Simulation summary

Formula  Space group  System  Functional  Substitution energy [eV]
tetragonal Zr3Mg  P4/mmm, No. 123  Nb substitutional on Zr (Nb_{Zr}) (next to 12 Zr), sublattice concentration 1/27  PBEsol  0.5
Gd5Se2O10Br3  C2/m  Nb substituting for Se, 1 in 4  PBEsol  -3.4
rhombohedral Zn4HgSSe4  R3m, No. 160  P substitutional on Se (P_{Se}) (site 1 of 4), sublattice concentration 1/12  r2SCAN  1.9
triclinic CuAg2AsO4  P1, No. 1  Hg substitutional on Ag (Hg_{Ag}) (8-fold site), sublattice concentration 1/10  r2SCAN  -0.1